{"formula": "monoclinic hafnium(IV) oxide", "sg": "P2₁/c", "case": "Ca_Hf–Liᵢ complex, charge 0, spin 1/2, about C1 symmetry, nucleus: Hf with 7 O at 2.04 to 2.24 Å, 3.43 Å from the atom with the most spin", "xc": "DD-PBE0 on HSE06 geometries", "remark": "this charge is never the stable one; the isotropic part lacks core polarization", "Hf-177 isotropic HFCC [MHz]": -8.91, "¹⁷⁷Hf dipolar HFC A_dip (A∥ = A_iso + 2A_dip) [MHz]": 0.38}
{"formula": "(111) face of bare rhodium", "case": "ordered monolayer of the carboxylic acid C5H10O2 (R-COOH → RCOO* + ½ H2, R = butyl), 2-molecule cell, 4.6 molecules/nm²", "xc": "rev-vdW-DF2", "remark": "not checked against measurements", "monolayer formation energy per molecule from the uncoated substrate and the vapor (negative values favorable) [eV]": -1.15, "grafting energy per unit area from the vapour onto the ungrafted surface (negative = favourable) [eV/nm²]": -5.3, "substrate workfunction (WF) before SAM deposition [eV]": 5.46}
{"formula": "GaF₃ (011̄2) facet at its site of sixfold coordination", "case": "reaction Ga* + 3 F* + 2 CH3OH(g) → Ga vacancy + GaF(OCH3)2(g) + 2 HF(g) at a top Ga atom (originally bonded to 6 F), 2.01 nm² surface cell", "xc": "r2SCAN+rVV10", "remark": "this method missed its lab check on which materials etch", "overall reaction energy per atom removed [eV]": 5.14}
{"formula": "quartz (silicon(IV) oxide)", "sg": "P3₂21", "case": "Hf_Si–Zr_Si complex, charge -1, spin 1/2, about C1 symmetry, nucleus: O with 1 Si at 1.58 Å and 1 Hf at 1.95 Å, 3.7 Å from the atom with the most spin", "xc": "DFT-HSE06", "remark": "a lower, rearranged state exists", "¹⁷O HFC principal value Aii (lowest in magnitude) [MHz]": -21.2, "intermediate-magnitude principal value of the ¹⁷O hyperfine tensor [MHz]": -22.2, "oxygen-17 hyperfine interaction tensor eigenvalue farthest from zero [MHz]": -29.9, "core-polarisation term of the isotropic ¹⁷O HFCC [MHz]": 1.46}
{"formula": "zircon-type hafnium(IV) silicate", "case": "B_Si–V_O complex, charge +2, spin 1/2, about Cs symmetry, nucleus: Hf with 7 O at 2.08 to 2.25 Å, 2.25 Å from the atom with the most spin", "xc": "DD-PBE0 on HSE06 geometries", "N↑ − N↓ in the atom's Voronoi cell [electrons]": -0.011}
{"formula": "beta-trisilicon tetranitride", "sg": "P6₃/m", "case": "C_Si–V_N complex, N site with Si coordination number 3 and average bond distance 1.73 Å, supercell moment 0 μB for charge +1, 1 μB for charge 0", "xc": "DFT-HSE06", "remark": "such values missed their lab check", "emission FWHM at 0 K for electron capture in charge state +1 [eV]": 0.55, "emission bandwidth at 0 K for hole capture by a center of charge 0 [eV]": 0.78}
{"formula": "B- and P-doped silica glass with B:P:Si = 3:2:14 (simulated as Si₂₈B₆P₄O₇₅)", "case": "reaction P=O + HCl → P(Cl)-OH of one molecule with one P=O bond, one typical 1.45 Å bond, attacked P center with r_P–O = 1.45/1.56/1.56/1.58 Å, O of P=O coordinated by 1 P", "xc": "transition-state theory on r2SCAN+rVV10", "remark": "not checked against measurements; the glass is a bond-switching model; rough, as the saddle's unstable mode wasn't resolved; no tunnelling or back reaction", "log10 prefactor (s⁻¹, incl. ZPE term, 25 °C)": 10.9, "intrinsic rate constant at 400 °C with the molecule in place at the bond (log10 of the value in s⁻¹)": 2.1, "log10 prefactor (s⁻¹, incl. ZPE term, 400 °C)": 11.4, "intrinsic rate constant at 900 °C with the molecule in place at the bond (log10 of the value in s⁻¹)": 6.2, "log10 prefactor (s⁻¹, incl. ZPE term, 900 °C)": 11.5}
{"formula": "bare (110) surface of RuAl", "case": "ordered monolayer of the carboxylic acid C19H38O2 (R-COOH → RCOO* + ½ H2, R = octadecyl), 2-molecule cell, 3.19 molecules/nm²", "xc": "BEEF-vdW on rev-vdW-DF2 geometries", "remark": "not checked against measurements; r2SCAN+rVV10's magnetism here may be an artefact", "monolayer formation energy per molecule from the uncoated substrate and the vapor (negative values favorable) [eV]": -2.13, "substrate workfunction (WF) before SAM deposition [eV]": 4.91}
{"formula": "clean InAs (110)", "case": "reaction AsH2C(CH3)3(g) → AsHC(CH3)3* + H* (dissociative adsorption; AsHC(CH3)3 goes to the In atom and H to the As atom) at two bonded surface atoms (bare In and bare As), 1.57 nm² surface cell", "xc": "HSE06-D3(BJ)//r2SCAN+rVV10", "remark": "not checked against measurements", "E_ads before reaction (negative = bound) [eV]": -1.18, "energy change on going from the separated reactants to the product [eV]": -1.02}
{"formula": "amorphous Ga-Zn oxide (Ga:Zn = 5:1)", "case": "O atom (bonded to 3 Ga and 1 Zn; 3.44 Å from the defect) at an O vacancy holding two H (charge 0; as two H on metals; the missing O was bonded to 3 Ga; nearest metals Ga at 1.8 Å, Ga at 2.1 Å, Ga at 2.2 Å, Ga at 3.1 Å and Zn at 3.4 Å)", "xc": "DFT-r2SCAN", "remark": "not checked against measurements; a learned potential made the glass; with the core hole its sign may differ", "initial-state chemical shift of the O 1s binding energy from its mean in the defect-free film [eV]": 0.48, "initial-state O 1s core-level shift (CLS) from the same atom's binding energy in the pristine structure [eV]": 0.05}
{"formula": "*HfNBr₂ + *H → *HfNBr + *HBr on the mixed Hf/N-terminated HfN(100) surface", "xc": "r2SCAN+rVV10//rev-vdW-DF2", "remark": "the same calculation in rev-vdW-DF2 missed its lab check; freeing the products takes more than this barrier; a much lower path may exist; the path's real top is probably higher; only an estimate, as no saddle converged; a reactant or product has no intact minimum", "ETS − EIS, with the reactants adsorbed separately as the initial state [eV]": 3.34}
{"formula": "gas-phase ligand exchange between ReF₆ and AlCl₃ to form ReClF₅ and AlCl₂F", "xc": "ωB97M-V//ωB97X-D3(BJ)", "remark": "not checked against measurements; strong spin-orbit coupling is left out", "enthalpy of reaction at 298 K [kJ/mol]": -11.8, "reaction free energy ΔG at 100 °C and 1 bar [kJ/mol]": -18.2, "reaction free energy ΔG at 200 °C and 1 bar [kJ/mol]": -19.8, "reaction free energy ΔG at 300 °C and 1 bar [kJ/mol]": -21.3, "reaction free energy ΔG at 400 °C and 1 bar [kJ/mol]": -22.8}
{"formula": "amorphous oxide of In and Zn in the atomic ratio 2:1", "case": "O atom (bonded to 4 In; 3.93 Å from the defect) at an O vacancy (charge +2; the missing O was bonded to 3 In; nearest metals In at 1.9 Å, In at 2.2 Å, In at 2.5 Å, In at 3.0 Å and In at 3.2 Å)", "xc": "DFT-r2SCAN", "remark": "such values missed their lab check; a learned potential made the glass", "C_Q(¹⁷O) [MHz]": 2.38, "EFG tensor asymmetry": 0.75}
{"formula": "*CH₃OH → *CH₂OH + *H on CH₂CHCH₂*-precovered Ru(0001), 2.9 CH₂CHCH₂* nm⁻²", "case": "surface cell area 1.02 nm²", "xc": "harmonic transition-state theory on RPBE//rev-vdW-DF2", "remark": "any barrier to entering the layer is left out", "log10 of the reactive uptake coefficient at 300 °C, excluding site blocking by the layer": -15.2}
{"formula": "an adatom of I on free-standing monolayer 2H-MoSe2", "xc": "DFT-HSE06", "remark": "such sites, shapes and spins missed their lab check", "Δz of I above the outermost atomic plane (q = 0) [Å]": 2.93, "Bader charge of the I atom in charge state 0 [e]": -0.20, "net spin polarization N_↑ − N_↓ in the -1 charge state [μ_B]": 0.0, "separation between the I atom and its closest neighbour, Se, for q = -1 [Å]": 3.49, "Δz of I above the outermost atomic plane (q = -1) [Å]": 2.95, "Bader charge of the I atom in charge state -1 [e]": -0.65}
{"formula": "pyridine adsorbed on GaN(10-10), with one OH on each top Ga and one H on each top N", "case": "not dissociated, surface concentration 1.01E14 cm-2", "xc": "HSE06-D3//r2SCAN+rVV10", "remark": "not checked against measurements", "ΔE_ads (negative means binding) [eV]": -0.69}
{"formula": "amorphous In-Ga-Zn oxide (In:Ga:Zn = 5:1:6)", "case": "O atom (bonded to 2 In and 2 Zn; 3.45 Å from the defect) at an O vacancy with one H 2.0 Å away (charge -1; as H on metal; the missing O was bonded to 1 In, 1 Ga and 1 Zn; the metals nearest to the vacant site are Zn at 1.6 Å, Ga at 1.7 Å, In at 2.3 Å, Zn at 3.4 Å and In at 3.4 Å)", "xc": "HSE06 on r2SCAN geometries", "remark": "such values missed their lab check; a learned potential made the glass; it may ionize in a larger cell; metals trap two of the electrons, and in HSE06 such forms are almost never as stable as charge +1", "C_Q(¹⁷O) [MHz]": 2.56}
{"formula": "AlCl₃···PH₃ precursor complex on the gas-phase protolysis pathway to Al(PH₂)Cl₂ + HCl", "case": "singlet state", "xc": "r2SCAN-D4//ωB97X-D3(BJ)", "remark": "not checked against measurements", "relative enthalpy at 298 K (vs. separated reactants) [kJ/mol]": -80.6}
{"formula": "Sc at the Σ13 (510)[001] symmetric tilt grain boundary in bcc Mo", "case": "substituting on the most open Mo site, one solute atom per 0.76 nm²", "xc": "DFT-r2SCAN", "remark": "this method missed its lab check", "energy change on moving the solute from a substitutional site in bulk Mo to the segregation site [eV]": -1.06}
{"formula": "the product complex of the gas-phase abstraction Ir(EtCp)(CO)2 + O → Ir(cyclo[C(CHCH3)CHCHCHCH])(CO)2 + OH", "case": "triplet", "xc": "ωB97M-V//ωB97X-D3(BJ)", "remark": "not checked against measurements", "relative enthalpy at 298 K (vs. separated reactants) [kJ/mol]": -117.4}
{"formula": "bare NiAl(110)", "case": "ordered monolayer of the carboxylic acid C12H22O2 (R-COOH → RCOO* + ½ H2, R = undec-10-enyl), 3.46 molecules per nm², 2 per cell", "xc": "rev-vdW-DF2", "remark": "this kind of calculation missed its lab check; such tilts were far too large", "average inclination of the tails to the substrate normal [degrees]": 52}
{"formula": "Zn on Ta's site in amorphous Ni50Ta50", "case": "mean over sites", "xc": "PBEsol on r2SCAN geometries", "remark": "the same calculation in r2SCAN missed its lab check; a learned potential made the glass; only 2 sites gave a value; sites were chosen for an easy hop of the host's atom", "vacancy-hop activation energy relative to Ta self-diffusion (migration barrier difference minus binding energy) [eV]": 0.18}
{"formula": "Si₀.₅Ge₀.₅(100) with OH on the Si atom and H on the Ge atom of every dimer, alternating sides along the row", "case": "band of the rock of CH3 bonded to Si (the 3rd highest in wavenumber of 3 such; one mode per cell) at the reacting site after the step O-H* + SiMe3(NMe2) → O-SiMe3* + HNMe2, cell area 1.2 nm²", "xc": "DFT-PBEsol", "remark": "one random arrangement of the alloy; the product may have lower forms", "harmonic frequency [cm⁻¹]": 659}
{"formula": "InGaZnO₄ (indium gallium zinc oxide)", "case": "O primary knock-on atom (PKA), layered structure with Ga/Zn ordering, lattice parameters b < a < c, bonded to 1 Ga and 3 In, 182-atom cell, 0 K, knock-on direction roughly 3° off [1̄00], 28° away from the nearest bond direction, path passing 1.1 Å from the In atom 2.0 Å ahead, one trajectory after a 22.6 eV recoil", "xc": "r2SCAN molecular dynamics", "remark": "may be off, as a trajectory didn't conserve energy well", "recoil atom displacement after 27.87 fs [Å]": 2.49, "recoil atom displacement after 41.47 fs [Å]": 2.70, "recoil atom displacement after 61.81 fs [Å]": 2.77, "recoil atom displacement after 94.44 fs [Å]": 2.67, "recoil atom displacement after 140.98 fs [Å]": 2.34, "recoil atom displacement after 210.35 fs [Å]": 1.73}
{"formula": "Zn_1 on clean GaAs(110)", "xc": "transition-state theory on r2SCAN+rVV10", "remark": "this method missed its lab check on barriers; a lower route may have been missed", "single-path hopping rate in the most favourable direction at 25 °C [s⁻¹]": 98, "single-path hopping rate in the most favourable direction at 100 °C [s⁻¹]": 13000, "single-path hopping rate in the most favourable direction at 250 °C [s⁻¹]": 3.4e+06, "single-path hopping rate in the most favourable direction at 400 °C [s⁻¹]": 7.5e+07}
{"formula": "bare Ge(100), with buckled dimers (p(2×2))", "case": "surface Ge atom (bonded to H and 3 Ge; 0.7 Å below the adsorbate-free surface's top heavy atom) beside intact adsorbed SiHMe3, coverage 0.78 per nm²", "xc": "HSE06 ΔSCF on r2SCAN+rVV10 geometries", "remark": "its lab check passed, but had no case like this; a 3p hole stands in for the 3d one", "Ge 3d5/2 core-level binding energy (CLBE, from the surface's pre-adsorption vacuum level, aligned to one measured peak) [eV]": 34.26, "Ge 3d5/2 binding energy shift relative to the substrate peak [eV]": 0.44}
{"formula": "AlN (aluminium nitride)", "case": "Li_Al–V_N complex, charge -2, spin 1/2, about Cs symmetry, nucleus: Al with 3 N at 1.90 to 1.92 Å, with the most spin", "xc": "r2SCAN on HSE06 geometries", "quadrupole coupling constant CQ(²⁷Al) [MHz]": -1.30, "N↑ − N↓ in the atom's Voronoi cell [electrons]": 0.270}
{"formula": "V_O + NH complex near the a-SiO₂/a-InGaZnO₄ interface", "case": "d_int = 2.2 Å (in a-InGaZnO₄, from interface #1)", "xc": "TASK", "remark": "one site in one model; shallow levels aren't counted; the passivant doesn't stay bonded at the defect; a nearby site is lower; a lower state of another sort isn't counted; includes a wider rearrangement of the stack; a more oxidized form may be more stable", "stable charge state at the VBM of amorphous InGaZnO₄ [e]": 6, "stable defect charge for the Fermi level at the bottom of the conduction band of amorphous InGaZnO₄ [e]": 0.00}
{"formula": "gaseous Mo(NtBu)(OH)2", "case": "name: (tert-butylimido)dihydroxomolybdenum", "xc": "G0W0@ωB97X-D3(BJ)//ωB97X-D3(BJ)", "remark": "not checked against measurements; a ground state's spin is unsure", "binding energy of occupied level 13, counted from the highest, with levels of like energy grouped [eV]": 15.7, "binding energy of occupied level 14, counted from the highest, with levels of like energy grouped [eV]": 17.0, "binding energy of occupied level 15, counted from the highest, with levels of like energy grouped [eV]": 18.0, "binding energy of occupied level 16, counted from the highest, with levels of like energy grouped [eV]": 22.5, "binding energy of occupied level 17, counted from the highest, with levels of like energy grouped [eV]": 23.2, "binding energy of occupied level 18, counted from the highest, with levels of like energy grouped [eV]": 26.9}
{"formula": "GaAlSb₂", "sg": "P4̄m2", "case": "Nᵢ center, chemically ordered alloy", "xc": "DD-RSH-CAM", "remark": "a lower state may be missing; this method missed its lab check", "lowest charge state that is stable [e]": -1}
{"formula": "gaseous CrCl3", "case": "name: chromium trichloride", "xc": "binary-encounter-Bethe (BEB) theory on Hartree-Fock orbitals with an ωB97M-V threshold", "remark": "not checked against measurements; its ionization threshold is unsure", "⟨σ_ion v⟩ for Maxwellian electrons at kT_e = 2 eV [m³/s]": 1.7e-16, "⟨σ_ion v⟩ for Maxwellian electrons at kT_e = 3 eV [m³/s]": 1.8e-15}
{"formula": "amorphous In-Ga-Zn-O (In:Ga:Zn = 1:1:2)", "case": "O atom (neighbours Ga at 1.98 Å (which has 4 O), In at 2.06 Å (6 O), In at 2.09 Å (5 O); 2.55 Å from the defect) at interstitial H (charge -1; as H on metal; nearest metals Zn at 1.6 Å, Ga at 1.7 Å, Ga at 3.5 Å, In at 3.5 Å and In at 3.6 Å)", "xc": "HSE06 on r2SCAN geometries", "remark": "such values missed their lab check; a learned potential made the glass; usually not the lowest form at this charge", "C_Q(¹⁷O) [MHz]": 5.09, "EFG tensor asymmetry": 0.28}